Calculated properties

diamond-cubic germanium, interstitial H, at the measured lattice, charge -1, atom: Ge with 1 H at 1.66 Å and 4 Ge at 2.43 to 2.74 Å, 1.7 Å from the defect
functional: r2SCAN ΔSCF
remark: such values missed their lab check; one k-point can split like atoms by about 0.3 eV
E_B(Ge 2p) − E_B(Ge 2p, perfect crystal): -0.48 eV
initial-state Ge 2p binding-energy shift with respect to the pristine crystal: -0.53 eV
final-state relaxation contribution to the Ge 2p BE shift from the perfect-lattice value: 0.05 eV

α-aluminum oxide, Rh at the Al position, total spin moment of 2 μB in the +2 charge state and 1 μB in the +1 charge state
functional: r²SCAN
remark: this method missed its lab check
(+/2+) thermodynamic transition level above the valence band edge: 0.01 eV
(+/2+) thermodynamic transition level below the conduction band edge: 7.14 eV

H₂O(ads) on clean Ru(0001), adsorbed without dissociation, 0.99/nm²
functional: r2SCAN+rVV10
shortest bond from adsorbate O to surface Ru: 2.26 Å
largest change in O-H bond length on adsorption: 0.009 Å

clean molybdenum (110) surface, reaction Mo(NtBu)2(NMe2)2 → Mo(NtBu)(NMe2)2* + NtBu* (Mo(NtBu)2(NMe2)2 = bis(tert-butylimido)bis(dimethylamido)molybdenum) at a full inhibitor layer of butanal (bound by butanal → C4H7O* + ½ H2; 5.9 per nm²), 1.54 nm² periodic slab model
functional: r2SCAN+rVV10
remark: not checked against measurements; a structure isn't fully relaxed; a surface atom is drawn up, over an unknown barrier; from a constrained structure, not a true saddle; its electronic state is in doubt; the inhibitors move aside, over an unknown barrier
saddle-point energy relative to the isolated reactants: 5.46 eV
E_TS − E_IS, with the adsorbed state as initial state (IS): 6.15 eV
shift of the transition-state energy by the inhibitor, inhibited less uninhibited surface, each at its best site: 10.28 eV

interstitial O at the coincidence interface of Si-terminated CoSi2(111) with two sheets of graphene, one solute atom per 1.10 nm², matched at 3:7 surface cells, rotated by 10.9°, graphene strained by 0.1% and 0.1%
functional: rev-vdW-DF2
remark: not checked against measurements; an idealized interface, with no sites tried inside the graphene
E_seg,min (bulk interstitial reference in CoSi₂, negative = bound): -1.36 eV

the gas-phase dissociative electron attachment e⁻ + InH(OH2) → InH⁻ + H2O
functional: r2SCAN-D4//ωB97X-D3(BJ)
remark: not checked against measurements
thermochemical onset at 0 K: -0.15 eV

AlH(N(CH₃)₃)* dissociation to Al(N(CH₃)₃)* and H* on the W(110) surface
functional: rev-vdW-DF2
remark: this method missed its lab check
forward activation barrier from the adsorbed reactant: 0.10 eV

c-indium(III) oxide, interstitial N, most stable geometry for each charge state
functional: HSE06
remark: not checked against measurements
relaxation volume at charge +2, Fermi level at the top of the valence band: 12.6 Å3
relaxation volume of the defect with charge +2, electron chemical potential at the CBM: 24.5 Å3

non-crystalline HfO₂ with 6.7 surface OH groups per square nanometer, reaction O-H* + HfCl4 → O-HfCl3* + HCl at a full inhibitor layer of hexanethiol (bound by HexSH + OH* → C6H13S* + H2O; 4.2 per nm²), less one molecule per cell,, 1.19 nm² supercell, gas pressure 10 Pa
functional: transition-state theory on r2SCAN+rVV10
remark: not checked against measurements; one patch of a glass that a learned potential made; the separated products may be too high; with estimated vibrations
E_A (Arrhenius) for volatile product desorption at 250 °C: 0.23 eV
log10 of the prefactor of desorption of the gaseous product in s⁻¹ at 250 °C: 14.2
lg(k_des/s⁻¹) for gaseous product desorption, T = 250 °C: 12.1

an adlayer of CH3O on Ni(111), 0.85 nm² cell
functional: r2SCAN+rVV10//rev-vdW-DF2
remark: not checked against measurements
mean energy of formation per adspecies at a surface density of 1.2 nm⁻², relative to CH₄(g), H₂O(g) and H₂(g): 0.31 eV
mean energy of formation per adspecies at a surface density of 2.4 nm⁻², relative to CH₄(g), H₂O(g) and H₂(g): 0.31 eV
mean energy of formation per adspecies at a surface density of 8.3 nm⁻², relative to CH₄(g), H₂O(g) and H₂(g): 0.60 eV
mean energy of formation per adspecies at a surface density of 9.4 nm⁻², relative to CH₄(g), H₂O(g) and H₂(g): 0.74 eV

amorphous InGaZnO₄, O atom (bonded to 2 In, 1 Ga and 1 Zn; 3.07 Å from the defect) at interstitial H (charge -1; as H on metal; nearest metals Ga at 1.6 Å, Zn at 1.8 Å, Zn at 2.9 Å, Ga at 3.1 Å and Zn at 3.5 Å)
functional: r²SCAN
remark: not checked against measurements; a learned potential made the glass; usually not the lowest form at this charge; includes a lasting rearrangement of the glass; without the cell's charged background, about 0.2 eV higher per unit of positive charge; with the core hole its sign may differ
initial-state chemical shift of the O 1s binding energy from its mean in the defect-free film: -0.28 eV
O 1s binding energy shift without final-state effects, relative to the same atom in the absence of the defect: 0.06 eV

gas-phase reaction Al(N(CH3)2)2(acac) → Al(N(CH3)2)(acac) + N(CH3)2, acac: acetylacetonate
functional: ωB97M(2)//PBE0-D3(BJ)
remark: not checked against measurements
reaction enthalpy at 298 K: 370.8 kJ/mol